Simulation summary

crystal & space group & case & method & remark & result \\
\hline
GeSb & C2/m, no. 12 & - & r2SCAN+rVV10 & - & mean phonon frequency (Ge) 176 cm-1; mean phonon frequency (Sb) 114 cm-1 \\
ZnHg$_{2}$O$_{3}$ & Cmc2$_{1}$, no. 36 & - & r2SCAN meta-GGA & - & energy of formation -0.7 eV per atom \\
TiZrCuO$_{5}$ & P2$_{1}$2$_{1}$2$_{1}$, no. 19 & - & r2SCAN meta-GGA & - & rms displacement along one axis at 298 K (Cu) 0.081 Å; rms displacement along one axis at 298 K (Zr) 0.071 Å; rms displacement along one axis at 298 K (Ti) 0.068 Å; rms displacement along one axis at 298 K (O) 0.086 Å \\
Zn$_{2}$Cd$_{3}$TeSe$_{4}$ & Imm2, no. 44 & - & r2SCAN + spin-orbit coupling & The undoped crystal's own electrons and holes change the coefficient by 10 μV/K or more up to 10¹⁸ per cm³ at 900 K, and the second set's often at heavier doping and lower temperature too. Those values hang on the gap, and on giving electrons and holes the same relaxation time. r2SCAN usually makes a gap too narrow. HSE06 gives these bands a gap of 1.21 eV & undoped conductivity over relaxation time (600 K) 0.0017 ×10¹⁸ per Ω m s; undoped conductivity over relaxation time (900 K) 0.038 ×10¹⁸ per Ω m s \\
Sr5Mn3O12F & P63/m & - & r2SCAN+U & - & percent change of axes for 1 percent of volume (a) 0.37; percent change of axes for 1 percent of volume (c) 0.27 \\
AgZn2GaO4 & I-42m & - & r2SCAN meta-GGA & - & largest longitudinal e 0.74 C/m²; largest longitudinal d 9.5 pC/N; largest shear d 18.0 pC/N; size of hydrostatic d 0.0 pC/N; largest longitudinal g 97.0 mV m/N; largest thickness coupling k2 3.1 % \\
La2HfN2S2 & I4/mmm & electrons & r2SCAN + spin-orbit coupling & The undoped crystal's own electrons and holes change the coefficient by 10 μV/K or more up to 10¹⁸ per cm³ at 900 K, and the second set's often at heavier doping and lower temperature too. Those values hang on the gap, and on giving electrons and holes the same relaxation time. r2SCAN usually makes a gap too narrow. HSE06 gives these bands a gap of 1.62 eV & highest power factor over relaxation time (with a coefficient of at least 100 microvolt per K, 600 K) 21 ×10¹⁰ W/(m K² s) \\
Rh$_{4}$Sc$_{5}$Si$_{10}$ & P4/mbm, no. 127 & - & r2SCAN meta-GGA & has imaginary modes & most imaginary phonon frequency -59 cm-1; highest phonon frequency 491 cm-1 \\